First-principles data

r2SCAN run on InGaZnO₄ (amorphous), O atom (bonded to 3 In; to 2 In and 1 Zn without the defect; 2.23 Å from the defect) at an O vacancy holding one H (charge +1; as H on metal; the missing O was bonded to 3 In; nearest metals In at 2.0 Å, In at 2.1 Å, In at 2.3 Å, Zn at 3.1 Å and In at 3.1 Å) (remark: not checked against measurements; a learned potential made the glass; without the cell's charged background, about 0.2 eV higher per unit of positive charge; with the core hole its sign may differ) finished: initial-state oxygen 1s core-electron binding energy minus its mean value in the film without defects = -0.68 eV, initial-state O 1s core-level shift (CLS) from the same atom's binding energy in the pristine structure = 0.26 eV